Calculated properties

According to r²SCAN, Ba<sub>2</sub>SrGa<sub>2</sub>O<sub>6</sub> [I4/mmm] has a CBM effective mass of 0.40 m_0.
According to r²SCAN, PdPt<sub>2</sub>Ag [P4/mmm] has a color coordinate L* of 87, a redness (a*) of 1, a yellowness (b*) of 3 and a C* of 3.
According to r²SCAN, YRh<sub>2</sub> [P6<sub>3</sub>/mmc] has a ρλ product along the least favorable axis of 36.4 ×10⁻¹⁶ Ω m².
According to r²SCAN, RaTi(BO<sub>3</sub>)<sub>2</sub> [R-3m] has a mean Ra Bader volume of 26.7 Å³, a mean Ti Bader volume of 6.7 Å³, a mean B Bader volume of 1.6 Å³ and a mean O Bader volume of 14.5 Å³.
At the r2SCAN+rVV10 level, KCdScBr<sub>6</sub> [P-31c] shows an electron DOS effective mass of 3.2 m_0, a CB effective density of states at 300 K of 1.4e+20 per cm³, an energy separation to the next conduction band of 0.00 eV, a hole effective mass m<sub>h</sub>* of 4.8 m_0, a density-of-states mass m<sub>d</sub>* for holes of 11 m_0 and a N<sub>v</sub> at 300 K of 8.9e+20 per cm³.
At the HSE level, YMn2PaO8 [C2] shows a calculated minimum vertical gap between the valence and conduction bands of 2.99 eV and a calculated band gap in the presence of spin-orbit coupling of 2.83 eV.
According to r²SCAN, PrNi<sub>4</sub>Cd [F-43m] has a color coordinate L* of 81, a redness (a*) of 0.00, a yellowness (b*) of 12 and a C* of 12.
At the r2SCAN+rVV10 level, FeVTe<sub>3</sub> [P2<sub>1</sub>/m] shows a main component V<sub>zz</sub> of the EFG tensor at Fe of -6.83 ×10²¹ V/m², a Fe-site field-gradient asymmetry parameter of 0.20, a main component V<sub>zz</sub> of the EFG tensor at V of 3.48 ×10²¹ V/m², a V-site field-gradient asymmetry parameter of 0.59, a V NQCC (absolute value) of 4.38 MHz and a highest V NQR frequency of 0.904 MHz.
According to r²SCAN, bismuth oxyfluoride [Pbcm] has a formation energy from the elements of -1.9 eV/atom.
According to r²SCAN, TlOs(PO<sub>4</sub>)<sub>2</sub> [P-3] has an electron eff. mass (ab plane) of 2.7 m_0.
According to r2SCAN shifted to the HSE06 gap, NaCaCrH<sub>6</sub> [F-43m] has a static index of refraction (electronic only) of 1.84, an electronic part of the relative permittivity (ε<sub>el</sub>) of 3.38, a 589 nm refractive index of 1.88, an Abbe number of 28, a direct absorption edge (α = 1 μm⁻¹) of 5.02 eV and a calculated blueshift of the absorption onset from the bandgap of 0.36 eV.
At the r2SCAN+U+rVV10 level, MoOF [C2/m] shows a C<sub>11</sub> of 80.6 GPa, a C<sub>12</sub> of 62.3 GPa, a C<sub>13</sub> of 63.0 GPa, a C<sub>22</sub> of 290 GPa, a C<sub>23</sub> of 38.7 GPa and a C<sub>33</sub> of 166 GPa.
At the r²SCAN level, Fr2TlGdF6 [Fm-3m] shows an electron occupation of the 4f subshell per gadolinium atom of 7.1, a mean energy of the filled gadolinium 4f states measured from the valence band edge of -1.97 eV, an electron occupation of the 2p subshell per fluorine atom of 5.6 and a mean energy of the filled fluorine 2p states measured from the valence band edge of -2.84 eV.
According to r2SCAN+rVV10, KSO<sub>2</sub>Br [Pmmn] has an electron occupation of the 3p subshell per potassium atom of 6.0, a mean energy of the filled potassium 3p states measured from the valence band edge of -12.39 eV, an electron occupation of the 3p subshell per sulfur atom of 2.3, a mean energy of the filled sulfur 3p states measured from the valence band edge of -6.09 eV, an electron occupation of the 4p subshell per bromine atom of 5.5 and a mean energy of the filled bromine 4p states measured from the valence band edge of -1.53 eV.
At the r2SCAN + SOC level, CsAgH<sub>2</sub>I<sub>4</sub> [I222] shows an energy separation of the spin-split valence bands of 74 meV, a valence-band spin-splitting strength α<sub>v</sub> of 0.33 eV Å, a SOC-induced conduction-band spin splitting of 0.00 meV and a spin-splitting strength α in the conduction band of 0.10 eV Å.
According to r²SCAN, Y<sub>3</sub>NbCo<sub>8</sub> [R3m] has a ρλ product along the least favorable axis of 22.1 ×10⁻¹⁶ Ω m² and a spin polarization of the current of 21 %.
According to r²SCAN, La<sub>6</sub>CoRh<sub>2</sub>Pd [R3] has a reflectivity at 450 nm of 50 %, a reflectivity at 550 nm of 51 %, a reflectivity at 633 nm of 52 % and a reflectivity at 650 nm of 53 %.
According to r2SCAN+rVV10, CsSnBrCl2 [I4/mcm] has an electron eff. mass (ab plane) of 1.2 m_0 and an effective electron mass in the c direction of 0.064 m_0.
At the r²SCAN level, Li<sub>2</sub>YbGeOS<sub>3</sub> [Cm] shows a formation energy from the elements of -1.6 eV/atom.
According to HSE, TbMoB<sub>4</sub> [Pbam] (remark: 4f levels left out) has a calculated minimum vertical gap between the valence and conduction bands of 0.58 eV.
According to r2SCAN+rVV10, ordered Mg<sub>0.5</sub>Cd<sub>0.5</sub>Se [Pmc2<sub>1</sub>] has a shear modulus G of 15.2 GPa, a Young's modulus E of 41.7 GPa, a Poisson's ratio of 0.37, a density of 4.50 g/cc, a bulk modulus of 52.0 GPa and a universal anisotropy index A^U of 0.16.
At the r2SCAN+rVV10 level, Y2GeBr2 [R-3m] shows a ratio of bulk to shear moduli (K/G) of 1.63, a v<sub>l</sub> of 3.36 km/s, a S-wave velocity V<sub>S</sub> of 1.95 km/s, a Debye-averaged speed of sound of 2.17 km/s, a T<sub>Debye</sub> of 211 K and a minimal lattice thermal conductivity (k<sub>min</sub>) of 0.43 W/(m·K).
At the r²SCAN level, VRh<sub>2</sub>Cu [Pmmn] shows an ε″ (interband, 3 eV) of 25 and an ε″ (interband, 5 eV) of 7.3.
According to r²SCAN, Pb<sub>2</sub>Cu(PO<sub>4</sub>)<sub>2</sub> [C2/m] has a minimum phosphorus–oxygen bond distance d<sub>min</sub> of 1.53 Å, a minimum copper–oxygen bond distance d<sub>min</sub> of 1.92 Å and a minimum lead–oxygen bond distance d<sub>min</sub> of 2.46 Å.